scalar-relativistic CCSD(T) gives an isolated system of one neutral palladium atom and one neutral tantalum atom (most stable electronic state found, E = 0 for the dissociated atoms) (remark: not checked against measurements; lacks spin-orbit coupling, which matters here) an E_int at R = 1.1 Å of 139.9 eV, an E_int at R = 1.2 Å of 85.70 eV, an E_int at R = 1.3 Å of 51.90 eV, an E_int at R = 1.4 Å of 30.75 eV, an E_int at R = 1.5 Å of 17.39 eV and an E_int at R = 1.6 Å of 9.176 eV.
r2SCAN+rVV10 gives a free-standing (111) slab of polar orthorhombic (Pca21) Hf0.5Zr0.5O2 with 5 cation layers (1:1 replacement of O with NH on both faces, 4 per face per 45 Å² cell, Hf and Zr occupying alternate planes, polar along c) (remark: not checked against measurements) a mean Bader charge of the cations in cation layer 1 from the face the polarization points toward of 2.55 e, a mean Bader charge of the cations in cation layer 2 from the face the polarization points toward of 2.66 e, a mean Bader charge of the cations in cation layer 3 from the face the polarization points toward of 2.67 e, a mean Bader charge of the cations in cation layer 4 from the face the polarization points toward of 2.66 e and a mean Bader charge of the cations in cation layer 5 from the face the polarization points toward of 2.55 e.
r2SCAN+rVV10 gives the etch step (*O)2Si(OH)2 + H2O(g) + H2O(g) → (*O)Si(OH)3 + *OH + H2O(g) (H2O breaking the Si-O back bond, with a second H2O as the proton's relay; once the site has reacted with 1 H2O) on amorphous SiO2 with 4.1 OH per nm² (at the Si that starts bonded to O at 1.62, O at 1.63, O at 1.63 and O at 1.64 Å, whose 1.63 Å bond breaks, 1.45 nm² cell) (remark: one patch of a glass that a learned potential made; one site of one small amorphous model; the surface is metastable, as it has a lower form) an equilibrium length of the product's new Si-O bond of 1.63 Å and an equilibrium length of the product's new O-H bond of 0.97 Å.
rev-vdW-DF2//r2SCAN+rVV10 gives the reaction MoOCl3* + H2 → MoHCl3(OH)* (with further changes of bonds) on amorphous HfO2 with 6.7 OH per nm², carrying the product of MoOCl4 → MoOCl3* + Cl* (1.19 nm² cell) (remark: not checked against measurements; one patch of a glass that a learned potential made; other bonds change too; the precursor's own reaction is doubtful; the reference surface relaxed to a lower form) a barrier height measured from the adsorbed state of 1.79 eV, an ETS relative to the separated reactants of 1.76 eV and an E(adsorbed products) − E(separated reactants), with the surface annealed of 0.22 eV.